α-aluminum(III) oxide, nearest-neighbor Zn_{Al}–C_{O} pair, charge +2, spin 1/2, about C1 symmetry, nucleus: O with 4 Al at 1.84 to 1.97 Å, 2.62 Å from the atom with the most spin; DD-PBE0 on HSE06 geometries; Fermi contact hyperfine coupling a_iso of ¹⁷O: -11.4 MHz; axial component of the ¹⁷O hyperfine tensor, (A∥ − A_iso)/2: -4.72 MHz; quadrupolar coupling constant χ of oxygen-17: 2.23 MHz; spin density integrated over the atom's Voronoi cell: 0.027 electrons
baddeleyite-type hafnium(IV) oxide, nearest-neighbor Cu_{i}–Lu_{Hf} pair, charge -1, spin 1/2, about C1 symmetry, nucleus: O with 4 Hf at 2.11 to 2.30 Å, 2.87 Å from the atom with the most spin; PBEsol on HSE06 geometries (remark: this charge is never the stable one); Fermi contact hyperfine coupling a_iso of ¹⁷O: -9.74 MHz; axial component of the ¹⁷O hyperfine tensor, (A∥ − A_iso)/2: -6.99 MHz; quadrupolar coupling constant χ of oxygen-17: -0.42 MHz; spin density integrated over the atom's Voronoi cell: 0.061 electrons
hafnium zirconate (Pc), W_{Hf}, polar orthorhombic phase, Hf and Zr in alternate (001) planes, charge -1, spin 3/2, about C1 symmetry, nucleus: O with 1 Zr at 2.11 Å, 1 Hf at 2.12 Å and 1 W at 2.13 Å, 2.13 Å from the atom with the most spin; HSE06; Fermi contact hyperfine coupling a_iso of ¹⁷O: 1.70 MHz; axial component of the ¹⁷O hyperfine tensor, (A∥ − A_iso)/2: 1.48 MHz; spin density integrated over the atom's Voronoi cell: 0.087 electrons; s-orbital spin population in the atom's PAW sphere: -0.001 electrons; Np↑ − Np↓ in the atom's PAW sphere: 0.013 electrons
monoclinic ZrO2 (P21/c), Y on Zr's site, charge +1, spin 1, about C1 symmetry, nucleus: O with 2 Zr at 2.17 to 2.20 Å and 1 Y at 2.37 Å, with the most spin; PBEsol on HSE06 geometries (remark: a lower, rearranged state exists); Fermi contact hyperfine coupling a_iso of ¹⁷O: -9.65 MHz; axial component of the ¹⁷O hyperfine tensor, (A∥ − A_iso)/2: -39.9 MHz; quadrupolar coupling constant χ of oxygen-17: -9.02 MHz; spin density integrated over the atom's Voronoi cell: 0.545 electrons